At the transition-state theory on rev-vdW-DF2//r2SCAN+rVV10 level, the reaction O-H* + HfCp(NMe2)3 → O-Hf(C5H5)(NMe2)2* + HNMe2 (HfCp(NMe2)3 = (cyclopentadienyl)tris(dimethylamido)hafnium) at a full inhibitor layer of bis(dimethylamino)dimethylsilane (bound by SiMe2(NMe2)2 + H* → SiC4H12N* + C2H7N; 1.7 per nm²), less one molecule per cell, on OH-terminated amorphous HfO2 (6.7 OH nm⁻²) (cell footprint 1.19 nm², gas pressure set to 10 Pa) (remark: not checked against measurements; from a constrained structure, not a true saddle; one patch of a glass that a learned potential made; with estimated vibrations) shows an Arrhenius activation energy of the reaction from the adsorbed state at 250 °C of 0.53 eV, a log10 of the first-order rate constant for reaction of the adsorbed species, in s⁻¹, at 250 °C of 2.9, a log10(k_rev/s⁻¹) at 250 °C of 10.6 and a log10 of the probability of reaction per gas-surface collision at 250 °C of -5.2.
At the LAK on r2SCAN geometries level, an In atom (neighbours O at 2.15, 2.15, 2.28, 2.28 and 2.43 Å; nearest metal Zn at 2.98 Å; 1.89 Å from the defect) with the most spin in its sphere at an O vacancy (charge +1; the missing O was bonded to 1 In, 1 Ga and 1 Zn; nearest metals In at 1.9 Å, Zn at 2.1 Å, Ga at 2.3 Å, In at 3.0 Å and In at 3.4 Å) in amorphous form of InGaZnO4 (remark: a learned potential made the glass; it may ionize in a larger cell; this form is never the stable one in HSE06) shows a s-projected atomic spin population (PAW sphere) of 0.116 electrons, an α minus β p-electron population in the atom's PAW sphere of 0.050 electrons and a d component of the site-projected spin magnetisation (PAW sphere) of 0.000 electrons.
According to rev-vdW-DF2 on r2SCAN+rVV10 geometries, the reaction Si-OH + HF → Si-F + H2O of one molecule with one Si-OH bond in amorphous SiO2 network averaging 1/6 OH group per Si atom (model stoichiometry Si36O75H6) (at one 1.62 Å bond selected for a low transition-state energy, attacked Si coordinated by 4 O, leaving O by 1 H and 1 Si, Si–O–H angle 122°) (remark: barely checked against measurements; the glass is a bond-switching model; probably about 0.2 eV too low, to judge by coupled cluster on molecules; the highest of 2 saddles; counted from a lower form of the glass) has a relative TS energy ΔETS (w.r.t. the gas-phase reactant and guest-free glass) of 0.43 eV.
At the transition-state theory on rev-vdW-DF2//r2SCAN+rVV10 level, 1-octanethiol adsorbed on OH-terminated amorphous Al2O3 (7.2 OH nm⁻²) (cell footprint 2.22 nm², gas pressure set to 10 Pa) (remark: not checked against measurements; one patch of a glass that a learned potential made; the slab has a lower form) shows a log10 of the equilibrium fractional coverage of the molecular (non-dissociated) precursor state at 250 °C, ignoring its reactions of -5.1.